First-principles data

- bare (111)-oriented copper surface, C atom (in CH3In; bonded to 3 H and In) of reacted InMe3 (split into CH3In (on Cu) and 2 × CH3 (on Cu)), coverage 1.14 per nm²: PBEsol ΔSCF on r²SCAN+rVV10 geometries (remark: not checked against measurements; other products may be lower; the hole is probably overscreened in this small cell; a charge-transfer final state, so the main line may lie higher) C 1s binding energy shift with respect to C bound to 3 H and one In in gaseous trimethylindium after addition of the adsorbate-free substrate's work function -0.54 eV
- a free-standing (011) film of 5 cation layers cut from non-polar orthorhombic (Pbcn) Hf0.5Zr0.5O2, indexed on a 4.9 × 5.7 × 5.2 Å cell, Hf and Zr in alternate planes, bare: r²SCAN+rVV10 (remark: not checked against measurements; it may have no barrier to the lower form; only metastable) in-plane polar displacement of cations relative to anions at the film centre (magnitude) 0.051 Å, out-of-plane polar displacement of cations relative to anions at the film centre (magnitude) 0.014 Å
- Ru (0001), bare, Hf(NO3)4 adsorbed on a full inhibitor layer of aniline (bound by aniline → C6H6N* + ½ H2; 1.9 per nm²), 1.57 nm² cell: transition-state theory on optB88-vdW//r²SCAN+rVV10 (remark: not checked against measurements; with estimated vibrations) Arrhenius desorption activation energy of the intact molecule at 250 °C 3.26 eV, base-10 logarithm of the rate constant for desorption of the intact molecule in s⁻¹ at 150 °C -20.1, base-10 logarithm of the rate constant for desorption of the intact molecule in s⁻¹ at 250 °C -12.6, base-10 logarithm of the rate constant for desorption of the intact molecule in s⁻¹ at 350 °C -7.6
- Ti-doped Ir(111) with 0.25 ML Ti substituted in the surface layer: r²SCAN+rVV10 (remark: the added element's arrangement is assumed) E_vac − EF 5.39 eV
- clean amorphous InGaZnO4 surface, etch step *ZnCl + HCl(g) → *ZnCl-Cl + H (on 1 O) (HCl splitting its H-Cl bond; once the site has reacted with 1 HCl), at a site with one Zn that starts bonded to O at 1.96, O at 1.97, O at 2.05 and Cl at 2.30 Å, 1.16 nm² cell: r²SCAN+rVV10 (remark: one patch of a glass that a learned potential made; the reference surface relaxed to a lower form) position of the slab's highest filled level prior to reaction, with the vacuum level set to zero -6.99 eV, vacuum-aligned LUMO level of the starting slab -5.25 eV, change in outward dipole moment per cell from the initial surface to the transition state -0.21 e Å
- non-crystalline SiOCN with 11 atom % H (represented by Si40O40N18C10H14), reaction Si-N + HF → Si-F + H-N of one molecule with one Si-N bond, at one 1.73 Å bond picked for a low transition state, with the attacked Si bonded to 2 O, 1 N and 1 C, and the leaving N to 3 Si at angles of 107° and 135° to the bond: PBE0-D3(BJ) on r²SCAN+rVV10 geometries (remark: the glass is a bond-switching model; the highest of 2 saddles; the attacked bond doesn't fully break) computed Γ-point band gap of the cell at the transition state 6.57 eV
- 4H-silicon carbide, Cl substituting for C paired with the O interstitial, 4H polytype, charge -1, Cs symmetry: RPBE at r²SCAN's lattice (remark: further local modes may be missing) ⟨d(O–Si)⟩ over 2 Si neighbors of the defect O 1.710 Å
- ZrNi4P2 [P4_2/mnm], r2SCAN structure: LAK specific Sharvin conductance, (001) plane 0.679 ×10¹⁵ S/m², specific Sharvin conductance, (100) plane 0.588 ×10¹⁵ S/m², specific Sharvin conductance, (110) plane 0.606 ×10¹⁵ S/m², specific Sharvin conductance, (101) plane 0.658 ×10¹⁵ S/m², specific Sharvin conductance, (111) plane 0.641 ×10¹⁵ S/m²
- the gas-phase dissociation Ti(OtBu)3⁺ → Ti(OtBu)2⁺ + OtBu: ωB97M-V//ωB97X-D3(BJ) (remark: not checked against measurements) dissociation energy D_0 4.45 eV
- C54 TiSi2(001) / 2.6 O atoms per nm² / bcc Mo(110) junction, listed from the bottom up, matched at 4:11 surface cells, strained by up to 2%, each crystal's close-packed rows turned from the last one's by 13°, with a the shortest axis and c the longest: LAK + Landauer transport (remark: the same calculation in r2SCAN missed its lab check on sharp joins of pure metals; an idealized interface) area-specific resistance 2.18 fΩ m², avg. electron reflectance as seen from the bottom TiSi2 side 47.6 %, average electron reflection coefficient, incident from the top Mo 74.5 %, specific Landauer conductance (per unit area) 0.2800 ×10¹⁵ S/m²
- cleavage of the IrCl(NH2)–Cl bond in gas-phase IrCl2(NH2): ωB97M-V//ωB97X-D3(BJ) (remark: not checked against measurements; includes a large, rough spin-orbit shift; a ground state's spin is unsure) bond dissociation energy D_0 3.09 eV
- the gas-phase ion-pair formation e⁻ + As(vinyl)3 → As(vinyl)2⁺ + C2H3⁻ + e⁻: PBE0-D3(BJ)//ωB97X-D3(BJ) (remark: not checked against measurements) thermochemical threshold at 0 K 9.63 eV
- the gas-phase reaction AlH2(EtCp) → AlH2(CH3) + cyclo[C(CH2)CHCHCHCH]: transition-state theory on r²SCAN-D4//PBE0-D3(BJ) with Lindemann falloff (remark: the same calculation in ωB97M-V missed its lab check on main-group rates; a bond opens before this saddle, over an unknown barrier) upper bound on the rate constant as log10(k/s⁻¹), 300 °C, 100 Pa N2 -3.5
- beta-Ga2O3 [C2/m], As on Ga's site, on the 4i site with 6 O neighbours at a mean 2.00 Å: DD-RSH-CAM nearest-neighbour As–O distance, charge state +2 1.80 Å, displacement of As from the lattice site in charge state +2 0.04 Å, nearest-neighbour As–O distance, charge state 0 1.82 Å, displacement of As from the lattice site in charge state 0 0.18 Å
- the reaction Al(EtCp)(CH3)2* → Al(CH3)2* + (EtCp)* on Al-terminated RuAl(100): r²SCAN+rVV10//rev-vdW-DF2 (remark: the same calculation in rev-vdW-DF2 missed its lab check) activation barrier relative to the adsorbed reactant 0.58 eV, ETS relative to the gas-phase reactant -1.16 eV
- amorphous 2:2:1 indium-gallium-zinc oxide, O atom (bonded to 2 In, 1 Ga and 1 Zn at 1.84 to 2.35 Å), defect-free, quenched sample 4: LAK on r²SCAN geometries (remark: such values missed their lab check; a learned potential made the glass) NQCC C_Q for ¹⁷O -1.33 MHz
- Al-terminated fluorite AuAl2(111) with a flat, clean surface, cut with its top layer 0.87 Å above the next (Au) layer, primitive surface cell: r²SCAN + Boltzmann transport (remark: this method missed its lab check on pure metals) surface diffuseness 1 − p (0 = fully specular) 0.557, thickness-normalized surface resistivity contribution, Δρ·t per surface, thick film 11.31 μΩ cm nm, unrelaxed 1 − p, with p the Fuchs specularity parameter (0 for specular reflection) 0.583, Δρ·d per surface, thick-film limit, p = 0 20.33 μΩ cm nm
- tetragonal germanium dioxide, F interstitial: r2SCAN meta-GGA (remark: the guest may have taken a host atom's site; this charge state isn't settled) nearest-neighbour F–Ge distance, charge state +2 2.01 Å
- removal of NH2 from gaseous MoCl5(NH2) to leave MoCl5: r²SCAN-D4//ωB97X-D3(BJ) (remark: not checked against measurements) bond dissociation energy D_0 1.56 eV
- BaF2 [Fm-3m], cleavage on the (111) plane, fluorite-type structure, cut between atomic planes 1.79 Å apart, with F outermost on both sides: r2SCAN meta-GGA areal density of broken bonds 30.1 per nm², P-wave modulus perpendicular to the plane 96 GPa
- alpha-quartz SiO2 [P3221], vacancy of O, net spin 0 μB at charge 0 and 1 μB at charge -1: DD-r²SCAN (remark: the same atoms are lower as another defect) offset ΔQ of the potential energy curve minima for charge states 0 and -1 4.57 amu^½ Å, largest atomic displacement between the 0 and -1 charge states 0.51 Å
- the gas-phase reaction Mo(OMe)6 → Mo(OMe)5 + OMe: a collision-limit estimate on PBE0-D3(BJ) (remark: not checked against measurements) log10 k∞ (s⁻¹), upper bound, 200 °C -2.3, log10 k∞ (s⁻¹), upper bound, 300 °C 1.6, log10 k∞ (s⁻¹), upper bound, 400 °C 4.3
- Ru interstitial in a-Zr41Si11N48, relaxed from the largest voids, mean over sites: r2SCAN meta-GGA (remark: this method missed its lab check; a learned potential made the glass; single hops understate the barrier to diffusion) migration barrier of the lowest-energy single hop, relative to its starting site 1.16 eV, E_sol at the TS of the minimum-barrier hop (vs. bulk Ru) 1.58 eV
- beta-silicon nitride, Ge substituting for Si paired with a vacant N site, on the N site with 3 Si neighbours at a mean 1.74 Å, net spin 1 μB at charge -2 and 0 μB at charge -3, in a metastable form at charge -3: HISS (remark: such barriers missed their lab check, and real ones can be far lower) ΔEb for electron capture, q = -2 (classical, from potential energy curves along the configuration coordinate) 0.00 eV, electron capture barrier from Marcus theory (initial charge state -2) 0.00 eV